Calculated properties

CaAuLi intermetallic in Imm2, #44, lattice fixed to that of CaAuAg by HSE06 → N(E) within ~0.2 eV of EF 0.371 states/eV per atom